{"formula": "calcium bismuth selenide Ca2Bi2Se5", "sg": "P-3m1, trigonal", "xc": "r2SCAN+rVV10", "shear modulus [GPa]": 24.2, "Young's modulus [GPa]": 59.9, "Poisson ratio": 0.24, "density [g/cm³]": 5.94, "hydrostatic bulk modulus [GPa]": 36.6, "universal anisotropy index": 1.0}